Calculated properties

crystal, case, theory, remark, ¹⁷O quadrupolar coupling constant C_Q [MHz], asymmetry parameter η of the electric field gradient tensor
"InGaZnO4 (amorphous, low density, 5.53 g/cm³)", "O atom (bonded to 2 In and 1 Zn; 2.71 Å from the defect) at an O vacancy holding one H (charge -1; as H on metal; the missing O was bonded to 1 In and 2 Ga; nearest metals Ga at 1.6 Å, In at 2.1 Å, Ga at 2.5 Å, Zn at 3.4 Å and In at 3.5 Å)", r2SCAN meta-GGA, "such values missed their lab check; a learned potential made the glass; metals trap two of the electrons, and in HSE06 such forms are almost never as stable as charge +1; includes a lasting rearrangement of the glass", -3.80, 0.67